With HSE06 hybrid DFT, we obtain for a neutral Cu-on-Pt antisite (site 1 of 4) in Y3Pt8Cu [Cm] (36-atom cell) a density of states within about 0.4 eV of the Fermi energy of 0.416 states/eV per atom.
Calculations on a sheet of ordered InTe0.5S0.5 with DFT (PBEsol) (remark: doubtful) yield an E_vac − E_CBM of 4.78 eV.
With HSE06 hybrid DFT, we obtain for a (111)-oriented surface of Cu3Au-type MnPd3 (4.4-Å-thick slab) a workfunction of 4.83 eV.
With PET-OMat-S (machine-learned potential), we obtain for a (10-10)-oriented surface of CuRh3Ti2 [No. 164] (3.7-Å-thick slab) a surface energy σ of 2.10 J/m^2.
With HISS, we obtain for a (010)-oriented surface of Bi3SbTe6 [No. 11] (6.5-Å-thick slab) (remark: doubtful: the run may have ended in a false, metastable or unconverged electronic or spin state) a calculated band-gap energy of 0.00 eV.
Calculations on CGe3Si4 [No. 121] with HSE12s+SOC yield a calculated min. direct gap of 0.738 eV.
Calculations on a neutral interstitial nitrogen atom (N_i) in OSi10Sr10 [No. 12] (42-atom host supercell) with r2SCAN+D4+SOC yield a density of states within about 0.4 eV of the Fermi energy of 0.226 states/eV per atom.
Calculations on As substituting for Sn (5-fold site) in Ba3Au8Sn3 [P-1] (1 in 6) with r2SCAN meta-GGA yield a density of states within about 0.4 eV of the Fermi energy of 0.388 states/eV per atom.
Calculations on BeHgS2 [No. 122] with DFT (PBEsol) yield a Debye temperature from elastic constants of 297.6 K.
With vdW-DF, we obtain for Al2Co5Cu3 [No. 6] (remark: doubtful: it includes the strain energy of another functional's geometry) a formation energy from the elements of 0.11 eV per atom.
Calculations on a (11-20)-oriented surface of BiCsGaH [No. 156] (13.6-Å-thick slab) with HISS yield an E_vac − E_CBM of 2.35 eV.
Calculations on a neutral fluorine vacancy (VF) (4-fold site) in F3KLi2 [No. 139] (54-atom host supercell) with DFT (PBEsol) yield a total spin magnetic moment of the cell of 1 μB and a largest local spin magnetic moment μ_spin of 0.019 μB.